DFT results

Calculations on CuVP2S6 (P1) with r2SCAN+rVV10 yield an elastic constant (C11) of 124 GPa, an elastic constant (C12) of 37.5 GPa, an elastic constant (C13) of 9.7 GPa, an elastic constant (C22) of 124 GPa, an elastic constant (C23) of 10.2 GPa and an elastic constant (C33) of 35.7 GPa.